compound	space group	system	functional	remark	result
gas-phase reaction Ta(NMe2)5 + HF → TaF(NMe2)4 + HNMe2	-	-	ωB97M-V//PBE0-D3(BJ)	not checked against measurements	enthalpy change of the reaction at 298 K -113.0 kJ/mol; ΔG (298 K, 1 bar) -128 kJ/mol; ΔG (500 K, 1 bar) -137 kJ/mol; ΔG (700 K, 1 bar) -145 kJ/mol
gas-phase reaction Ta2Cl10 → 2 TaCl5	-	-	ωB97M-V//PBE0-D3(BJ)	not checked against measurements	dissociation enthalpy ΔH_diss at 298 K 64.1 kJ/mol
otherwise H-passivated Si(001)-2×1 surface	-	reaction Si2H6(g) → Si2H5* + H* (dissociative adsorption) at the two atoms of one dimer (bare Ge and bare Ge), surface cell area 2.36 nm²	rev-vdW-DF2//r²SCAN+rVV10	not checked against measurements	binding energy before reaction (negative if bound) -0.38 eV; E(product) − E(separated reactants) -1.59 eV
bond-breaking step that turns adsorbed CH3CH2CHC into adsorbed CH3CHCHC plus hydrogen adatom on Al/Ir-terminated IrAl(110)	-	-	rev-vdW-DF2	not checked against measurements	reaction energy for separately adsorbed reactants and products 0.07 eV
ordered In0.125Al0.875N	Cm	sodium incorporated on the aluminum sublattice, ordered alloy, Wyckoff position 2a, coordinated by 4 N at an average distance of 1.91 Å	DD-RSH-CAM	-	emission FWHM at 300 K for electron capture in charge state -1 0.55 eV
single gas-phase pair of neutral Y and Hf atoms	-	lowest electronic state found, unrestricted calculation	scalar-relativistic r²SCAN	-	⟨S²⟩ at 0.35 Å 3.76; ⟨S²⟩ at 0.4 Å 0.76; ⟨S²⟩ at 0.45 Å 0.76; ⟨S²⟩ at 0.5 Å 0.79; ⟨S²⟩ at 0.6 Å 0.76; ⟨S²⟩ at 0.7 Å 0.76
aqueous conversion of [B(C2H3O2)(OH)2] (trigonal planar, singlet, ligand bound by 1 carboxyl O) to [B(C2H3O2)(OH)2(H2O)] (tetrahedral, singlet, ligand bound by 1 carboxyl O)	-	balanced by liquid water; ligand, in any protonation state: acetate	LC-ωPBE-D3(BJ)/SMD//B3LYP-D4 with no outer waters	not checked against measurements	standard Gibbs energy change at 25 °C 26.0 kJ/mol
GaN (wurtzite), Sc content 16.7% of cation sites	-	film orientation (0001), -3% biaxial strain, Ga40Sc8N48 simulation cell, one quasi-random structure	r²SCAN+rVV10	the same calculation in HSE06 missed its lab check	theoretical Eg (counting any defect levels) 2.86 eV
a free-standing (111) film of 5 cation layers cut from cubic (fluorite, Fm-3m) CeO2	-	with 5 H2O taken up on each face per 51 Å² cell	PBEsol on r²SCAN+rVV10 geometries	not checked against measurements; some molecules are loosely bound and turn easily; sensitive to the arrangement of H	magnitude of the vacuum potential step across the slab 0.00 eV
CH2NC(CH3)NC adsorbed on Ni-terminated δ-Ni2Si(100) (axes b < a < c)	-	-	r²SCAN+rVV10//rev-vdW-DF2	the same calculation in rev-vdW-DF2 missed its lab check	E_f [CH4(g)/NH3(g)/H2(g) reference] 6.17 eV
the intermediate in the aqueous cleavage of the Si-O bond of Si(CH3)3-OSiH3 (a cluster model of a low-k organosilicate) by OH⁻	-	3 further explicit waters, etchant at 1 mol/L, associative path; at this point: adduct	ωB97M-V/SMD//B3LYP-D4	-	Wiberg bond order (WBO) of the silicon–oxygen bond to the leaving group 0.36; net atomic charge of the silicon centre from intrinsic atomic orbitals 1.51 e; IAO atomic charge on the departing O atom -1.02 e
pristine TiN(100)	-	Ru atom (in C5H5Ru; bonded to 5 C, and to N of the surface) of the adsorbed product of the step RuCp2 → Ru(C5H5)* + C5H5*, surface coverage 0.86 nm⁻²	r²SCAN ΔSCF on r²SCAN+rVV10 geometries	not checked against measurements; the product may have lower forms; less sure for a transition metal in a compound	core-level Ru 3d5/2 binding-energy shift (relative to Ru bonded to 10 C in gaseous RuCp2, after adding the adsorbate-free surface's work function) -3.47 eV; initial-state part of the Ru 3d5/2 shift (relative to Ru bonded to 10 C in gaseous RuCp2, after adding the adsorbate-free surface's work function) -0.42 eV; final-state (screening) part of the Ru 3d5/2 shift (relative to Ru bonded to 10 C in gaseous RuCp2, after adding the adsorbate-free surface's work function) -3.05 eV
Cl-terminated Si(111) (one Cl per surface Si atom)	-	etch step (*Si)3SiCl + MeOH(g) → (*Si)3Si(OCH3) + HCl(g) (MeOH replacing Cl), 1.15 nm² supercell	r²SCAN+rVV10	-	μ⊥(TS) − μ⊥(initial surface) per cell, positive toward the vacuum 0.29 e Å; Hirshfeld charge on the reacting Si atom at the transition state 0.15 e; Hirshfeld charge on the reacting Cl atom at the transition state -0.18 e; Hirshfeld charge on the reacting O atom at the transition state -0.11 e; Hirshfeld charge on the reacting H atom at the transition state 0.10 e; change in outward dipole moment per cell after the reaction step and removal of any gaseous product, relative to the surface before the step 0.18 e Å
single gas-phase pair of neutral H and Ba atoms	-	lowest electronic state found, classical scattering, repulsive part of the potential, H projectile on a stationary Ba target, lab-frame energy	scalar-relativistic r²SCAN	not checked against measurements	stopping cross section due to elastic nuclear collisions at 101 eV 2.04 eV Å²; stopping cross section due to elastic nuclear collisions at 302 eV 2.75 eV Å²; stopping cross section due to elastic nuclear collisions at 1007 eV 3.27 eV Å²; stopping cross section due to elastic nuclear collisions at 3022 eV 3.18 eV Å²
OH-terminated m-ZrO2(-111) (4.5 bridging OH nm⁻²)	-	surface Zr atom (bonded to 6 O, and to O of the adsorbate; 1.6 Å below the adsorbate-free surface's top heavy atom) beside the adsorbed product of the step O-Hf(C5H5)(NMe2)2* + H2O → O-Hf(C5H5)(NMe2)(OH)* + HNMe2 (earlier: HfCp(NMe2)3 binds at O-H and loses NMe2 as HNMe2), surface coverage 0.75 nm⁻²	PBEsol ΔSCF on r²SCAN+rVV10 geometries	its lab check passed, but had no case like this; its calibration, in a metal, may not carry over; the product may have lower forms; less sure for a transition metal in a compound	Zr 3d5/2 core-level binding energy (CLBE, from the surface's pre-adsorption vacuum level, aligned to one measured peak) 185.80 eV
(0001)-oriented α-Al2O3 with its surface hydroxylated to 15.3 bridging OH per nm²	-	Al atom (in C2H6Al; bonded to 2 C, and to 2 O of the surface) of the adsorbed product of the step O-SiMe3* + AlMe3 → O-AlMe2* + SiMe4 (earlier: SiMe3(NMe2) binds at O-H and loses NMe2 as HNMe2), surface coverage 0.73 nm⁻²	PBEsol ΔSCF on r²SCAN+rVV10 geometries	its lab check passed, but had no case like this; the product may have lower forms	Al 2p3/2 BE shift from the substrate signal -0.15 eV
NiAl (nickel monoaluminide)	Pm-3m	free-standing (100) slab, 0.72 nm thick,, thickness 5 atomic layers, two Al-terminated surfaces, plus an ordered top-side Cl adlayer, areal density 6.1 at./nm², T = 300 K, I ∥ [010], resolved by atomic-sphere weights	DFT-r2SCAN	-	G_ads/G_total (ballistic, adsorbed Cl) 1.6 %; proportion of the total ballistic conductance G_bal in atomic plane 1 from the top (a plane of aluminum) 4.6 %; proportion of the total ballistic conductance G_bal in atomic plane 2 from the top (a plane of nickel) 41.3 %; proportion of the total ballistic conductance G_bal in atomic plane 3 from the top (a plane of aluminum) 3.8 %; proportion of the total ballistic conductance G_bal in atomic plane 4 from the top (a plane of nickel) 42.3 %; proportion of the total ballistic conductance G_bal in atomic plane 5 from the top (a plane of aluminum) 6.3 %
diamond-cubic germanium	Fd-3m	substitutional tungsten, charge-neutral, N↑ − N↓ = 2	HSE06 (partly with r²SCAN force constants) + T-matrix	not checked against measurements; leaves out scattering by the defect's spin or reorientation; from a small supercell, whose images affect the defect strongly	resonant frequency of phonon–defect scattering 1.8 THz
dissociation of gas-phase AlH(PH3)⁺ into Al(PH3)⁺ and H	-	-	ωB97M-V//ωB97X-D3(BJ)	not checked against measurements	energy of dissociation at 0 K 1.20 eV
electron-impact dissociative attachment of BH(PH3) gas forming B(PH3) and H⁻	-	-	CCSD(T)//ωB97X-D3(BJ)	not checked against measurements; a ground state's spin is unsure	minimum energy thermochemically required for the reaction at 0 K 3.07 eV
gas-phase dissociation NMe2Pr⁺ → nPr⁺ (rearranged) + NMe2	-	parent molecule: N,N-dimethylpropylamine	ωB97M-V//ωB97X-D3(BJ)	not checked against measurements	energy of dissociation at 0 K 2.82 eV
amorphous In-Ga-Zn-O (In:Ga:Zn = 2:2:1)	-	O atom (bonded to 1 In and 2 Ga at 1.85 to 2.15 Å), defect-free, melt-quenched sample 7	HSE06 on r²SCAN geometries	such values missed their lab check; a learned potential made the glass	¹⁷O quadrupole coupling constant (C_Q) 5.39 MHz
Si2N2O (disilicon dinitride oxide)	Cmc21	pair made of fluorine incorporated on the oxygen sublattice and nitrogen on the oxygen site, charge 0, Cs symmetry, local vibrational mode: the highest of 2, an asymmetric Si-N-Si stretch	DFT-r2SCAN	-	fraction of the mode's kinetic energy localized on the defect's N atom 0.76; fraction of the mode's kinetic energy on a Si atom 1.61 Å from the defect's N atom (larger fraction of 2 such atoms) 0.09; fraction of the mode's kinetic energy on a Si atom 1.61 Å from the defect's N atom (smaller fraction of 2 such atoms) 0.09
amorphous indium gallium oxide with an atomic In:Ga ratio of 2:1	-	O atom (bonded to 3 In and 1 Ga at 1.96 to 2.27 Å), defect-free, melt-quenched sample 2	HSE06 on r²SCAN geometries	such values missed their lab check; a learned potential made the glass	¹⁷O quadrupole coupling constant (C_Q) -2.51 MHz
gaseous (benzene)(1,3-cyclohexadiene)ruthenium (Ru(C6H6)(chd))	-	Ru atom (bonded to 10 C), isolated molecule	HSE06 ΔSCF on r²SCAN+rVV10 geometries	its lab check passed, but lacked some of these elements; its calibration, in a metal, may not carry over; less sure for a transition metal in a compound	Ru 3d5/2 binding energy (referenced to the vacuum level, calibrated to one measured line) 285.27 eV
isolated slab with 8 metal-atom layers built from bulk ferroelectric Pca21 HfO2 in the (101) orientation	-	polar axis [001], F-substituted surfaces, 3 O per 36 Å² on each face exchanged for 2 F apiece	r²SCAN+rVV10	the same calculation in HSE06 missed its lab check; it may have no barrier to the lower form; only metastable; the k-mesh can miss a band edge	ionization energy from the bulk VBM at the positive polar surface 8.89 eV; depth of the bulk valence band maximum below the vacuum level of the negative polar face 10.47 eV
Al substituting for Ru at the metastable form of the coincidence interface of RuAl(110) with O-terminated α-quartz SiO2(0001)	-	one antisite atom per 1.26 nm², matched at 10:6 surface cells, rotated by 0°, SiO2 strained by 1.1% and -1%	RPBE	not checked against measurements; an idealized interface, with no sites tried inside the SiO2; the partner has distorted; the clean interface may be only metastable; the host has moments that may be an artifact; the interface was relaxed in a higher electronic state	E_seg at the most stable segregation site, relative to a substitutional site in bulk RuAl (negative if bound) -3.02 eV
gas-phase reaction e + AlFCl → AlF + Cl⁺ + 2e	-	-	ωB97M-V//ωB97X-D3(BJ)	not checked against measurements	minimum energy thermochemically required for the reaction at 0 K 15.70 eV
Si4O5N2/Si(001) interface with a nearby oxygen vacancy	-	4.8 Å into a-Si4O5N2 from interface 2, 2 Si neighbors, EF = E_VBM(Si), O2 molecule reference	DFT-r2SCAN	one site in one model; not checked against measurements	E_f (q = 0) 5.75 eV
clean InP(110) surface	-	reaction PH2C(CH3)3(g) → PHC(CH3)3* + H* (dissociative adsorption; PHC(CH3)3 goes to the In atom and H to the P atom) at two bonded surface atoms (bare In and bare P), 1.47 nm² surface cell	r²SCAN+rVV10	-	final-state P–In bond length (new bond) 2.53 Å; final-state H–P bond length (new bond) 1.42 Å
gas-phase electron-impact dissociative ionization e + BF3(OH2) → BF2(OH2)⁺ + F + 2e	-	-	CCSD(T)//ωB97X-D3(BJ)	not checked against measurements	minimum energy thermochemically required for the reaction at 0 K 13.12 eV
amorphous SiO2 surface with an OH density of 4.1 nm⁻²	-	reaction O-H* + RuO4 → O-RuO3(OH)* at a full inhibitor layer of HCOOH (bound by HCOOH + OH* → CHO2* + H2O; 4.1 per nm²), less one molecule per cell,, surface cell area 1.45 nm², p = 10 Pa	transition-state theory on rev-vdW-DF2//r²SCAN+rVV10	not checked against measurements; one patch of a glass that a learned potential made; the slab has a lower form; with estimated vibrations	log10 k_fwd (k_fwd in s⁻¹, adsorbed reactant) at 250 °C -3.1